Calculations on the initial uptake of tetrakis(dimethylamido)molybdenum after the inhibitor acetic acid (100 Pa; a layer with a one-molecule gap in each cell wherever it stays) on bare Mo(110) versus amorphous SiO2 with 4.1 OH per nm² (precursor at 10 Pa) with transition-state theory on r2SCAN+rVV10 (no better than guessing on published processes) (remark: this method missed its lab check on sticking probabilities; first steps on ideal surfaces, not a film's selectivity; one patch of a glass that a learned potential made; the limits are for a further step that takes 1 s or no time; the slab has a lower form; this approach missed its lab check on selectivity; uptake on SiO2 is rough) yield a lower bound on the base-10 logarithm of the uptake rate on Mo(110) relative to SiO<sub>2</sub> at 150 °C of 0.0 and an upper bound for the uptake rate on Mo(110) relative to that on SiO<sub>2</sub>, as log10, at 150 °C of 3.1.